DFT results

Task: estimate the r²SCAN+rVV10 result for Pca2₁ HfO2 with Si on 3.12% and Ti on 3.12% of the cation sites (fully relaxed, single Hf30SiTiO64 SQS).
Answer: mean static dielectric constant at fixed strain 23.7, clamped static relative permittivity along a (long axis) 19.7, clamped static relative permittivity along b 26.3 and static dielectric tensor component ε33 at fixed strain, with 3 along the polar axis c 25.2

Q: What does r²SCAN+rVV10 give for polar orthorhombic (Pca21) HfO2 with Y on 6.25% of the cation sites and compensating vacancies on 1.56% of the O sites ((111) film, εxx = εyy = 0%, single SQS cell (Hf30Y2O63)) (remark: not checked against measurements)?
A: The mean static dielectric constant at fixed strain is 21.0, the out-of-plane static dielectric constant at fixed strain is 20.8, the mean electronic dielectric constant is 4.67, the clamped static relative permittivity along a (long axis) is 18.6, the clamped static relative permittivity along b is 22.4 and the static dielectric tensor component ε33 at fixed strain, with 3 along the polar axis c is 22.1.

Task: estimate the PBEsol result for rutile TiO2 with 2 Sc for Ti and 1 O vacancy in 8 formula units (lowest arrangement found, (001) film at -2% biaxial strain, space group Imm2, the ideal rutile cell's axes a ≤ b, single domain at 0 K and fixed strain) (remark: the same calculation in r2SCAN+rVV10 missed its lab check; undoped rutile TiO2 comes out much too soft).
Answer: ⟨εs⟩ 38.4, static dielectric constant perpendicular to the film 44.3, static dielectric constant ε0 in the a direction 35.5, b-axis static dielectric constant 35.5 and c-axis static dielectric constant 44.3

Task: estimate the LDA result for Be-alloyed rock-salt MgO containing 1 Be in place of Mg per 16 formula units ((111) film at -2% biaxial strain, space group Cm, pseudocubic axes a ≤ b ≤ c, single domain at 0 K and fixed strain) (remark: the same calculation in r2SCAN+rVV10 missed its lab check; r2SCAN+rVV10 misses the rise in permittivity seen in real (Be,Mg)O films).
Answer: ⟨εs⟩ 9.54, static dielectric constant perpendicular to the film 10.3, static dielectric constant ε0 in the a direction 9.48, b-axis static dielectric constant 9.48 and c-axis static dielectric constant 9.65

Task: estimate the PBEsol result for Pca2₁ HfO2 with Lu on 3.12% and Nb on 3.12% of the cation sites (fully relaxed, single Hf30LuNbO64 SQS).
Answer: mean static dielectric constant at fixed strain 22.8, clamped static relative permittivity along a (long axis) 20.4, clamped static relative permittivity along b 25.2 and static dielectric tensor component ε33 at fixed strain, with 3 along the polar axis c 22.7

Task: estimate the r²SCAN+rVV10 result for tetragonal (P42/nmc) ZrO2 with Y on 6.25% of the cation sites, Ge on 3.12% of the cation sites and compensating vacancies on 1.56% of the O sites (stress-free, one quasi-random Zr29Y2GeO63 cell) (remark: this method missed its lab check).
Answer: mean static dielectric constant at fixed strain 34.2, minimum principal static dielectric constant (clamped, constant strain) 21.7, intermediate principal low-frequency dielectric constant at constant strain, ionic plus electronic 38.3 and greatest principal value of the static relative permittivity tensor at zero strain change 42.5

Task: estimate the LDA result for polar orthorhombic (Pca21) Hf0.5Zr0.5O2 with Al on 3.12% of the cation sites, Ga on 3.12% of the cation sites and compensating vacancies on 1.56% of the O sites (stress-free, one quasi-random Hf15Zr15AlGaO63 cell).
Answer: mean static dielectric constant at fixed strain 25.0, clamped static relative permittivity along a (long axis) 21.0, clamped static relative permittivity along b 25.4 and static dielectric tensor component ε33 at fixed strain, with 3 along the polar axis c 28.7

Q: What does r²SCAN+rVV10 give for o-HfO2:Ce (Pca2₁, 12.5% of cations) with the dopants filling successive neighbouring cation planes stacked along [010] (fully relaxed Hf28Ce4O64 supercell)?
A: The mean static dielectric constant at fixed strain is 24.1, the clamped static relative permittivity along a (long axis) is 20.7, the clamped static relative permittivity along b is 25.2 and the static dielectric tensor component ε33 at fixed strain, with 3 along the polar axis c is 26.4.